Ta(NMe2)5 adsorbed on Ge(100)-(2×1), with one H on each dimer atom, molecular adsorbate, areal density 0.78 nm⁻² by r2SCAN+rVV10 (remark: not checked against measurements; at best metastable, as a reacted form is lower in r2SCAN+rVV10) → adsorbate binding energy E_b (more negative = stronger binding) -0.84 eV